compound  space group  case  theory  remark  result
NbWS4  Cm  2D sheet, 1-layer  LDA  -  density of states within about 0.2 eV of the Fermi level 0.485 states/eV per atom
ScTaC2  R-3m  -  PBEsol  -  density of states within about 0.2 eV of the Fermi level 0.149 states/eV per atom
IrPtSi2(010)  Pmc21  12.2 Å slab  LDA  doubtful  density of states within about 0.2 eV of the Fermi level 0.213 states/eV per atom
TaNbC2  P-6m2  (11-20) surface, 9.2 Å film  r2SCAN  -  density of states within about 0.2 eV of the Fermi level 0.311 states/eV per atom
Ag2In5(100)  C2/m  5.0 Å slab  r2SCAN  doubtful  density of states within about 0.2 eV of the Fermi level 0.537 states/eV per atom
ZrP2 (zirconium diphosphide)  Pnma  (010) surface, 3.5 Å slab  PBEsol  doubtful  density of states within about 0.2 eV of the Fermi level 0.315 states/eV per atom
FeMo2(11-20)  P-3m1  10.9 Å slab  PW91  -  density of states within about 0.2 eV of the Fermi level 0.805 states/eV per atom; spin polarisation near the Fermi level -4.72 %; largest spin moment on one atom 2.627 μB
MnFe  P4/mmm  (101) surface, 5.9 Å film  WC  doubtful  density of states within about 0.2 eV of the Fermi level 2.159 states/eV per atom